Computed values

r2SCAN+rVV10 gives the removal of one surface atom as MoF6(g) on F-covered Mo(100) at a coverage of 15.2 F atoms/nm², starting from the clean surface (A = 0.79 nm² per surface cell) (remark: not checked against measurements; an upper bound; r2SCAN+rVV10's magnetism here may be an artefact) a lowest removal energy found among the sites, with any ligands supplied by the surface of 5.71 eV.